Computed values

According to DFT (PBE), ilmenite-type CuVO₃ (R-3) has a volume per atom of 10 Å3/atom.
At the DFT (PBE) level, LaAu2Al (Cmcm) shows a volume per atom of 22 Å3/atom.
At the r2SCAN meta-GGA level, CrOs2Be (Fm-3m) shows a volume per atom of 12 Å3/atom.
According to r2SCAN+D3, 3R-Ta₂CS₂ has a volume per atom of 16 Å3/atom.